Computed values

substitutional carbon defect (C_O) near the interface of bixbyite In₂O₃(001) capped with amorphous Al₂O₃, site in bixbyite In₂O₃, depth 6.2 Å, origin at interface 1; TASK (remark: one site in one model; a nearby site is lower; a lower state of another sort isn't counted; includes a wider rearrangement of the stack; an unsure charge correction; its depth differs with its charge; the same calculation in HSE06 missed its lab check); +6/+4 transition level above the VBM of bixbyite In₂O₃: 1.76 eV